DFT results

| compound | space group | system | method | surface energy [J/m2] |
|---|---|---|---|---|
| Mg2PtCu3 | R-3m | (0001) surface plane | DFT-r2SCAN | 1.56 |